Calculated properties

Ti(HCl)(NH)Cl on N/Ti-terminated TiN(100) | rev-vdW-DF2 | Bader charge on the adsorbate (net): -0.25 e | adsorption-induced work function change at a coverage of one adsorbate per 1.07 nm²: 0.29 eV | harmonic ν_max of the adsorbate: 3433 cm^-1
CHCHCHC on Mo(110) | rev-vdW-DF2 | Bader charge on the adsorbate (net): -1.67 e | adsorption-induced work function change at a coverage of one adsorbate per 1.12 nm²: -0.32 eV | harmonic ν_max of the adsorbate: 3037 cm^-1
Si(nPr)Cl3 adsorbed on 4H-SiC(0001), with one OH on each top Si atom, molecular adsorption, coverage 1.02 nm⁻² | r2SCAN+rVV10 (remark: an idealized termination) | Bader charge on the adsorbate (net, positive for electron loss): 0.02 e | VL shift upon adsorption: 0.19 eV
(benzene)(1,3-cyclohexadiene)ruthenium adsorbed on β-Si3N4(0001) with 6.0 F and 6.0 NH per nm², molecular adsorption, coverage 0.67 nm⁻² | r2SCAN+rVV10 | Bader charge on the adsorbate (net, positive for electron loss): 0.04 e | VL shift upon adsorption: -0.21 eV
OSiO on Ir(111) | rev-vdW-DF2 | Bader charge on the adsorbate (net): -0.15 e | adsorption-induced work function change at a coverage of one adsorbate per 1.03 nm²: 0.16 eV | harmonic ν_max of the adsorbate: 949 cm^-1
bis(N,N'-diisopropylacetamidinato)nickel adsorbed on bare Cu(111), molecular adsorption, coverage 0.67 nm⁻² | r2SCAN+rVV10 | Bader charge on the adsorbate (net, positive for electron loss): -0.30 e | ΔΦ: -1.54 eV | adsorbate magnetic moment, Hirshfeld spin analysis, magnitude: 1.33 Bohr magnetons
single Rh atom adsorbed on Rh(111) with 7.9 preadsorbed O atoms per nm², surface cell area 1.01 nm² | rev-vdW-DF2 (remark: the layer rearranges into a higher form than its reference, and a lower one may exist; the search may have missed a lower arrangement of the layer) | Bader charge on the adsorbate (net): 0.59 e | Δφ on adsorption: -0.50 eV | harmonic ν_max of the adsorbate: 229 cm^-1
SiMe4 adsorbed on Si(100)-(2×1), with one Cl on each dimer atom, molecular adsorption, coverage 0.85 nm⁻² | r2SCAN+rVV10 | Bader charge on the adsorbate (net, positive for electron loss): 0.00 e | VL shift upon adsorption: -0.01 eV
SiClCH3 on Si-terminated C54-TiSi2(111) | rev-vdW-DF2 | Bader charge on the adsorbate (net): -0.15 e | adsorption-induced work function change at a coverage of one adsorbate per 1.36 nm²: 0.00 eV | harmonic ν_max of the adsorbate: 3033 cm^-1
ZrCl4 adsorbed on hydroxylated rutile SnO2(110), with 4.7 terminal OH and 4.7 bridging OH per nm², coverage 0.78 per nm², intact | r2SCAN+rVV10 | Bader charge on the adsorbate (net, positive for electron loss): -0.05 e | VL shift upon adsorption: 1.24 eV
Cl2 adsorbed on amorphous SiO2 with 4.1 Si-CH3 per nm², coverage 0.69 per nm², intact | r2SCAN+rVV10 (remark: one small patch, and a learned potential made the glass; at best metastable, as a reacted form is lower in r2SCAN+rVV10) | Bader charge on the adsorbate (net, positive for electron loss): -0.03 e | VL shift upon adsorption: 0.06 eV
surface-bound Ru(CH3C(CH)C(CH2)CH3) on ruthenium (10-11) | rev-vdW-DF2 | Bader charge on the adsorbate (net): -0.42 e | adsorption-induced work function change at a coverage of one adsorbate per 0.93 nm²: -0.96 eV | harmonic ν_max of the adsorbate: 3060 cm^-1
CH adsorbed on Si-terminated ZrSi2(021) (axes c < a < b) | rev-vdW-DF2 | Bader charge on the adsorbate (net): -1.77 e | adsorption-induced work function change at a coverage of one adsorbate per 0.92 nm²: -0.30 eV | harmonic ν_max of the adsorbate: 2968 cm^-1
SiFI2 on the Ru/Si-terminated CsCl-type RuSi(110) surface | rev-vdW-DF2 | Bader charge on the adsorbate (net): 0.03 e | adsorption-induced work function change at a coverage of one adsorbate per 0.97 nm²: -0.14 eV | harmonic ν_max of the adsorbate: 831 cm^-1
Ta(CH3NCH2) adsorbed on the (110) facet of Al3Ta with Al as the terminating layer | rev-vdW-DF2 | Bader charge on the adsorbate (net): -1.16 e | adsorption-induced work function change at a coverage of one adsorbate per 1.4 nm²: -0.31 eV | harmonic ν_max of the adsorbate: 2990 cm^-1
CH3C(CH3)N adsorbed on Ni/Si-terminated NiSi(010) (axes b < a < c) | rev-vdW-DF2 | Bader charge on the adsorbate (net): -0.85 e | adsorption-induced work function change at a coverage of one adsorbate per 1.16 nm²: -1.07 eV | harmonic ν_max of the adsorbate: 3027 cm^-1
BN adsorbed on Al/Ni-terminated NiAl(110) | rev-vdW-DF2 | Bader charge on the adsorbate (net): -1.61 e | adsorption-induced work function change at a coverage of one adsorbate per 0.94 nm²: 0.05 eV | harmonic ν_max of the adsorbate: 1238 cm^-1
cyclo[CH2CH2CH2CH2CH] adsorbed on N-terminated ε-TaN(10-11) | rev-vdW-DF2 | Bader charge on the adsorbate (net): -0.47 e | adsorption-induced work function change at a coverage of one adsorbate per 1.12 nm²: -0.62 eV | harmonic ν_max of the adsorbate: 3005 cm^-1
Mo(NH3)(OH)(ads) on β-Mo2N(001) (Mo/N-term.) | rev-vdW-DF2 | Bader charge on the adsorbate (net): 0.01 e | adsorption-induced work function change at a coverage of one adsorbate per 1.08 nm²: -0.97 eV | harmonic ν_max of the adsorbate: 3557 cm^-1
dicobalt hexacarbonyl tert-butylacetylene adsorbed on a free monolayer of MoS2, molecular adsorption, coverage 0.72 nm⁻² | r2SCAN+rVV10 | Bader charge on the adsorbate (net, positive for electron loss): -0.03 e | VL shift upon adsorption: 0.19 eV
Al(N(CH3)2)(CH3) on the Al-terminated γ-TiAl(110) surface | rev-vdW-DF2 | Bader charge on the adsorbate (net): -0.47 e | adsorption-induced work function change at a coverage of one adsorbate per 1.37 nm²: -0.33 eV | harmonic ν_max of the adsorbate: 2992 cm^-1
diethylzinc (DEZ) adsorbed on a bare W(110) slab, molecular adsorption, coverage 0.88 nm⁻² | r2SCAN+rVV10 (remark: at best metastable, as a reacted form is lower in r2SCAN+rVV10) | Bader charge on the adsorbate (net, positive for electron loss): -0.39 e | ΔΦ: -0.59 eV
SiMe2(NMe2)2 adsorbed on hydroxylated α-Al2O3(0001), with 15.3 bridging OH per nm², molecular adsorption, coverage 0.73 nm⁻² | r2SCAN+rVV10 | Bader charge on the adsorbate (net, positive for electron loss): 0.04 e | VL shift upon adsorption: -0.22 eV
EtOH adsorbed on bare monoclinic HfO2(001), coverage 0.95 per nm², intact | r2SCAN+rVV10 (remark: the surface is metastable, as it has a lower form; at best metastable, as a reacted form is lower in r2SCAN+rVV10) | Bader charge on the adsorbate (net, positive for electron loss): 0.03 e | VL shift upon adsorption: -0.90 eV